{"compound": "Ba₃B₂N₄", "space_group": "P2₁2₁2₁", "system": "(102) face, a half-occupied layer of N termination above a half-occupied layer of Ba, a half-occupied layer of N and N, from the bulk band edges", "method": "r²SCAN", "ionization potential (IP) [eV]": 3.55}
{"compound": "Ba₂Ge₂Te₅", "space_group": "Pna2₁", "system": "oxygen substituting for tellurium (O_{Te}), 4a site at (0.06, 0.68, 0.95)", "method": "r2SCAN+rVV10 with HSE06 band edges", "PL band width W(300 K) for hole capture by the -2 state [eV]": 0.37}
{"compound": "KCuZrSe3", "space_group": "Cmcm", "system": "(010) surface, ending in half a plane of K over 2 Se, from the bulk band edges", "method": "r²SCAN", "ionization potential (IP) [eV]": 2.05}
{"compound": "TlGd₂", "space_group": "P6₃/mmc", "system": "(0001) face, a half-occupied layer of Gd termination above GdTl", "method": "r²SCAN", "on-site magnetic moment μ of the outermost Gd atoms [Bohr magnetons]": 7.64}
{"compound": "α-SnO", "space_group": "P4/nmm", "system": "gallium substituting for tin next to fluorine substituting for oxygen (Ga_{Sn}–F_{O})", "method": "HSE", "remark": "shallow levels aren't counted", "highest thermodynamically stable charge state [e]": 2, "min. stable charge state [e]": 0}
{"compound": "V₁.₃₃₃Ti₃.₆₆₇Te₄", "space_group": "I4/m", "system": "randomly substituted solid solution", "method": "HSE", "theoretical bandgap energy [eV]": 0.77}
{"compound": "Y₃O₄Br", "space_group": "Cmcm", "system": "bromine-site vacancy (V_{Br})", "method": "r2SCAN with HSE06 band edges", "PL band width W(300 K) for hole capture by the 0 state [eV]": 0.52}
{"compound": "Cr2N", "space_group": "P-31m", "system": "neutral Cr vacancy, Cr-rich", "method": "r²SCAN", "defect formation enthalpy ΔHf [eV]": 1.07}
{"compound": "Ba₃P₄O₁₃", "space_group": "P1̄", "system": "(21̄0) face, O termination above O (out of 3 O), 2 O (out of 3 O) and 3 O", "method": "r²SCAN", "offset of occupied surface levels above the VB edge [eV]": 0.81, "mean tensile surface stress (τ11 + τ22)/2 [N/m]": 0.6}
{"compound": "olivine-type Mg₂GeS₄", "system": "antisite germanium on the sulfur sublattice (Ge_{S}), 8d site (0.17, 0.52, 0.25)", "method": "DD-RSH-CAM", "remark": "further charges may be stable", "(+1/0) level relative to the valence band maximum [eV]": 2.34, "(+1/0) level's depth below the conduction band minimum [eV]": 1.92, "(0/−1) level relative to the valence band maximum [eV]": 2.93, "(0/−1) level's depth below the conduction band minimum [eV]": 1.33, "(−1/−2) level relative to the valence band maximum [eV]": 3.79, "(−1/−2) level's depth below the conduction band minimum [eV]": 0.47}
{"compound": "Ti₅Al₂N₃", "space_group": "R3̄m", "method": "r²SCAN", "ΔEf [eV per atom]": -1.42}
{"compound": "zircon-type YAsO4", "space_group": "I41/amd", "system": "Cl on O's site, in the growth that favours it most", "method": "r2SCAN with HSE06 band edges", "remark": "further charges may be stable", "E_form (EF at midgap) [eV]": 2.48}
{"compound": "AsSe₂", "space_group": "C2", "method": "HSE", "theoretical band gap of the monolayer [eV]": 2.53}
{"compound": "bixbyite Dy₂O₃", "system": "interstitial aluminum atom (Alᵢ)", "method": "HSE", "remark": "4f levels left out", "(+3/+2) level relative to the valence band maximum [eV]": 4.22, "(+3/+2) level's depth below the conduction band minimum [eV]": 1.26, "(+2/+1) level relative to the valence band maximum [eV]": 4.69, "(+2/+1) level's depth below the conduction band minimum [eV]": 0.79, "(+1/0) level relative to the valence band maximum [eV]": 4.75, "(+1/0) level's depth below the conduction band minimum [eV]": 0.73}
{"compound": "AgCaSb", "space_group": "Pnma", "system": "strontium substituting for silver (Sr_{Ag})", "method": "r2SCAN with HSE06 band edges", "remark": "further charges may be stable", "(+1/0) level relative to the valence band maximum [eV]": 0.40, "(+1/0) level's depth below the conduction band minimum [eV]": 0.02}
{"compound": "BeZn₃Se₄", "space_group": "P4̄3m", "system": "interstitial hydrogen atom (Hᵢ), growth conditions giving the lowest defect formation energy", "method": "r2SCAN with HSE06 band edges", "E_form (EF at midgap) [eV]": 2.35}
{"compound": "ZrCl₂", "space_group": "R3m", "method": "HSE", "theoretical band gap of the monolayer [eV]": 1.57}
{"compound": "BiZnO3", "space_group": "R3", "system": "N on O's site, site 9b at 0.01 0.31 0.88, in equilibrium with the phases into which the crystal would decompose", "method": "r2SCAN with HSE06 band edges", "E_f(q = +1, EF = E_VBM) [eV]": 4.08, "E_f(q = -1, EF = E_VBM) [eV]": 5.91}
{"compound": "MoMgTeO₆", "space_group": "P2₁2₁2", "system": "oxygen interstitial (Oᵢ)", "method": "HSE", "(+2/+1) level relative to the valence band maximum [eV]": 0.91, "(+2/+1) level's depth below the conduction band minimum [eV]": 3.28, "(+1/0) level relative to the valence band maximum [eV]": 1.03, "(+1/0) level's depth below the conduction band minimum [eV]": 3.16, "(0/−2) level relative to the valence band maximum [eV]": 2.52, "(0/−2) level's depth below the conduction band minimum [eV]": 1.67}
{"compound": "Zn₂BaO₃", "space_group": "Immm", "system": "thulium substituting for barium (Tm_{Ba})", "method": "HSE", "remark": "4f levels left out", "(+1/0) level relative to the valence band maximum [eV]": 3.15, "(+1/0) level's depth below the conduction band minimum [eV]": 0.00}
{"compound": "Pr5Sn3", "space_group": "P63/mcm", "system": "(0001) surface, ending in half a plane of Pr over Pr3Sn3", "method": "r²SCAN", "E_surf [J/m²]": 0.83}
{"compound": "bixbyite In2O3", "space_group": "Ia-3", "system": "Mg on In's site next to N on O's site", "method": "HSE", "metastable (+3/+2) level relative to the valence band maximum [eV]": 1.01, "metastable (+3/+2) level's depth below the conduction band minimum [eV]": 1.60, "metastable (+1/0) level relative to the valence band maximum [eV]": 2.44, "metastable (+1/0) level's depth below the conduction band minimum [eV]": 0.17, "metastable (0/−1) level relative to the valence band maximum [eV]": 2.27, "metastable (0/−1) level's depth below the conduction band minimum [eV]": 0.33}
{"compound": "Cu₄Gd₄Rb₂S₉", "space_group": "C2/m", "system": "(001) face, S termination above Gd, from the bulk band edges", "method": "r²SCAN", "electron affinity (EA) [eV]": 3.97}
{"compound": "Ag2MnAlSe4", "space_group": "I-4", "system": "(101) surface, ending in half a plane of Ag over Se", "method": "r2SCAN+rVV10", "workfunction [eV]": 5.83}
{"compound": "KDyS2", "space_group": "R-3m", "system": "S vacancy", "method": "r2SCAN+rVV10 with HSE06 band edges", "remark": "further charges may be stable", "N_unpaired (q = +2)": 0.00, "N_unpaired (q = +1)": 1, "N_unpaired (q = 0)": 0.00}
{"compound": "La2Rh2Ga", "space_group": "Cmce", "system": "(110) surface, ending in half a plane of Ga over LaRh", "method": "r²SCAN", "workfunction [eV]": 3.04}
{"compound": "Mo₃BaO₁₀", "space_group": "P2₁/c", "system": "molybdenum interstitial (Moᵢ), growth conditions giving the lowest defect formation energy", "method": "r2SCAN with HSE06 band edges", "E_f(q = +6, EF = E_VBM) [eV]": -11.34, "E_f(q = +5, EF = E_VBM) [eV]": -9.84, "E_f(q = +3, EF = E_VBM) [eV]": -4.55, "E_f(q = +2, EF = E_VBM) [eV]": -1.84}
{"compound": "Ga₁₀NiLa₂", "space_group": "I4/mmm", "system": "(001) face, a half-occupied layer of Ga termination above Ga and La", "method": "r²SCAN", "E_surf [J/m²]": 1.26}
{"compound": "SnLa₃O₆", "space_group": "R3̄", "system": "(101̄1) face, O termination above La, from the bulk band edges", "method": "HSE", "ionization potential (IP) [eV]": 3.83}
{"compound": "low-BaSi₂O₅", "system": "oxygen interstitial (Oᵢ)", "method": "DD-RSH-CAM", "(−1/−2) level relative to the valence band maximum [eV]": 5.34, "(−1/−2) level's depth below the conduction band minimum [eV]": 3.81}
{"compound": "ordered CuAlSe₀.₅S₁.₅", "space_group": "C2", "system": "selenium-site vacancy (V_{Se})", "method": "r2SCAN with HSE06 band edges", "N_unpaired (q = +2)": 0.00, "N_unpaired (q = 0)": 0.00, "N_unpaired (q = -1)": 1, "N_unpaired (q = -2)": 0.00}
{"compound": "PdAgBr₄", "space_group": "C2/c", "method": "r2SCAN+rVV10", "area-normalized exfoliation energy [meV Å⁻²]": 18.3, "exfoliation energy E_exf [meV per atom]": 82, "monolayer work function [eV]": 6.13, "single-layer total magnetization [μB per formula unit]": 0.03, "vertical distance between the top and bottom atoms of a layer [Å]": 3.10}